WC gives LaPdGa2Al4 in P4/mmm a N(E) within ~0.2 eV of E$_{F}$ of 0.242 states/eV per atom.
r²SCAN-L predicts that Al2 Fe1 Ir2 Ni1 Ti2 in P$\bar{4}$m2, No. 115 has a N(E) within ~0.2 eV of E$_{F}$ of 0.473 states/eV per atom.
PBEsol predicts that ScPtP in P-6m2 has a N(E) within ~0.2 eV of E$_{F}$ of 0.414 states/eV per atom, an average Fermi velocity of 5.305 10⁵ m/s, a Voigt–Reuss–Hill shear modulus of 46.15 GPa, a polycrystalline Young's modulus (Hill) of 125.2 GPa, a second-order elastic constant C$_{11}$ of 281.6 GPa and a second-order elastic constant C$_{12}$ of 215.8 GPa.
LAK predicts that Ir1 Mn1 Nb1 Ru1 in F$\bar{4}$3m, No. 216 has a N(E) within ~0.2 eV of E$_{F}$ of 0.156 states/eV per atom, an average Fermi velocity of 5.224 10⁵ m/s, a spin polarisation near the Fermi level of 3.23 % and a largest local magnetic moment (spin contribution) of 3.976 Bohr magnetons.